gaseous TePh2, name: diphenyltellurium by binary-encounter-Bethe (BEB) theory on Hartree-Fock orbitals with an ωB97M-V threshold (remark: not checked against measurements) → total electron-impact ionization cross section at 50 eV 28.9 Å², total electron-impact ionization cross section at 70 eV 30.0 Å², total electron-impact ionization cross section at 100 eV 28.8 Å², total electron-impact ionization cross section at 200 eV 22.4 Å², total electron-impact ionization cross section at 500 eV 12.9 Å², total electron-impact ionization cross section at 1000 eV 7.80 Å²